Simulation summary

Task: estimate the MEAM (force field) result for CoPd [Pmma] (-3% biaxial strain in the (001) plane).
Answer: strain energy 45.93 meV/atom and mean in-plane stress (negative in compression) -19.63 GPa

Q: What does GGA-PBEsol give for TiTa2SiC4 [R3m]?
A: The heat of formation is -0.40 eV atom⁻¹.

Q: What does GGA-PBEsol give for AgHgLiSiTe$_{4}$ [Pc, No. 7]?
A: The density ρ is 5.880 g/cm³, the average nearest-neighbor distance is 2.602 angstrom, the cell length a is 7.279 angstrom, the cell parameter along the b axis is 7.636 angstrom, the c is 11.30 angstrom and the conventional unit-cell parameter β is 129.8 °.

Task: estimate the DD-r2SCANH result for the silver hafnium fluoride Ag$_{3}$HfF$_{7}$ [Cm, No. 8] ([100] axis strained uniaxially by +2.4%).
Answer: calculated E$_{g}$^dir 5.115 eV

Task: estimate the PBEsol+DMFT result for MnRh2Cd4 [P4/mmm].
Answer: largest lasting magnetic moment of any d shell in the paramagnetic regime 3.664 μ_B and largest instantaneous d-shell magnetic moment 3.755 μ_B

Task: estimate the GGA-PBEsol result for the niobium zirconium tin oxide NbZr$_{3}$SnO$_{10}$ [R3m, No. 160].
Answer: volume per atom 10.9 A^3/atom

Q: What does r²SCAN give for Mg2V2O7 [P-1] (+1% uniaxial strain along [010])?
A: The strain energy is 0.422 meV/atom and the uniaxial tensile stress (negative in compression) is 1.112 GPa.

Task: estimate the AK13 result for Sc2In3AlN6 [P3m1] (+3.6% biaxial strain in the (0001) plane).
Answer: calculated band gap E$_{g}$ 1.69 eV

Task: estimate the r²SCAN result for the scandium nickel arsenide ScNi$_{4}$As$_{2}$ [P4$_{2}$/mnm, No. 136].
Answer: heat of formation -0.63 eV atom⁻¹

Q: What does HSE12s give for the indium silver cobalt antimonide In$_{3}$Ag$_{2}$Co$_{2}$Sb$_{3}$ [P3m1, No. 156] (at a pressure of 4 GPa)?
A: The density of states N(E) averaged over approximately E$_{F}$ ± 0.2 eV is 0.337 states/eV per atom.

Q: What does PBEsol+D3 give for intermetallic LaAgIn$_{2}$Al [I$\bar{4}$m2, No. 119]?
A: The heat of formation is -0.41 eV atom⁻¹.

Task: estimate the r²SCAN result for the titanium platinum silicide TiPtSi$_{2}$ [Pmmm, No. 47] ([010] axis strained uniaxially by -3%).
Answer: longest center-to-vertex distance in the Ti coordination polyhedron 2.841 angstrom and strain averaged over the two transverse directions 1.624 %

Q: What does GGA-PBEsol give for the ruthenium gallium fluoride RuGaF$_{6}$ [R$\bar{3}$, No. 148]?
A: The heat of formation is -2.03 eV atom⁻¹.

Task: estimate the r²SCAN result for the scandium palladium antimonide Sc$_{2}$PdSb$_{3}$ [P$\bar{4}$m2, No. 115].
Answer: cell length a 3.924 angstrom, c 8.879 angstrom, density ρ 6.821 g/cm³, average nearest-neighbor distance 2.920 angstrom, shortest Sb nearest-neighbour distance 2.775 angstrom and longest center-to-vertex distance in the Sb coordination polyhedron 3.439 angstrom

Q: What does PET-OMat-S (machine-learned potential) give for AgCu2GaSe4 [I-42m]?
A: The heat of formation is -0.28 eV atom⁻¹.

Task: estimate the GAM result for intermetallic Au$_{2}$Sn$_{3}$Pb [P4$_{2}$/mcm, No. 132].
Answer: heat of formation 0.03 eV atom⁻¹